Calculated properties

Q: What does PBEsol give for KAg4NBr2 [R-3m]?
A: The formation energy is -0.02 eV per atom.

Task: estimate the Stillinger-Weber (force field) result for Hg5SSeTe3 [R3m] (+2% axial strain along [0001] at fixed cross-section).
Answer: energy relative to the unstrained cell 2.821 meV/atom and uniaxial stress, positive in tension 1.460 GPa

Q: What does SevenNet-l3i5 (machine-learned potential) give for MgCdSn2Sb4 [I-4] (remark: without LO-TO splitting)?
A: The highest zone-center phonon is 242 cm⁻¹.

Q: What does PBEsol+D3(BJ) give for Na8SeS3 [Pm-3m] (remark: doubtful: it includes the strain energy of another functional's geometry)?
A: The energy of mixing from Na2S and Na2Se in the Fm-3m structure is 3.134 meV/atom.

Q: What does TM give for CoGe4 [Ccce] (remark: doubtful: it includes the strain energy of another functional's geometry)?
A: The formation energy is -0.12 eV per atom.

Task: estimate the Stillinger-Weber (force field) result for Cd3HgS3Se [Amm2].
Answer: bulk modulus 61 GPa

Q: What does PBEsol give for Li2CdSiSe2Te2 [C2]?
A: The volume is 26.3 Å³ per atom.

Task: estimate the LDA result for Ga5N4As [I-4m2] (remark: doubtful: it includes the strain energy of another functional's geometry).
Answer: formation energy -0.63 eV per atom

Q: What does r²SCAN+D3(BJ) give for zirconium disulfide [R-3m]?
A: The lowest optical phonon at the zone centre (negative if imaginary) is 24.47 cm⁻¹.

Q: What does PBEsol give for BaSrCa2As2O [I4mm]?
A: The volume is 25.1 Å³ per atom.

Task: estimate the HISS result for Ba3SrAsBiO [Imm2].
Answer: electron effective mass 0.25 electron masses

Q: What does PBEsol give for ScTlGeBr6 [P312] (in the unit cell of ScTlGeCl6)?
A: The mean electronic relative permittivity is 5.535 and the long-wavelength refractive index (mean over directions) is 2.353.